Simulation summary

At the RPBE level, inverse spinel NiFe2O4 in #74 shows a net magnetization of 0.3 μ_B/atom. Experiment gives NiFe2O4 (inverse spinel, Fd-3m) a saturation moment per atom of 0.329 μB (extrapolated to 0 K).
At the SCAN level, Pt2B in #194 shows a net magnetization of 0.0 μ_B/atom.
At the vdW-DF2 level, alpha-CoI2 in #164 (remark: in its own antiferromagnetic order) shows a net magnetization of 0.0 μ_B/atom.
At the r²SCAN0 level, tolbachite (CuCl2) in C2/m (remark: in its own antiferromagnetic order) shows a net magnetization of 0.0 μ_B/atom.
At the r²SCAN+D4 level, cubic perovskite KMnF3 in #221 (remark: in its own antiferromagnetic order) shows a net magnetization of 0.0 μ_B/atom.
According to rVV10, CoTiO3 in R-3 (remark: in its own antiferromagnetic order) has a net magnetization of 0.0 μ_B/atom.
According to optB88-vdW, EuVO4 in I41/amd has a net magnetization of 1.0 μ_B/atom.
According to r²SCANh, MnSn2 in I4/mcm (remark: in its own antiferromagnetic order) has a net magnetization of 0.0 μ_B/atom.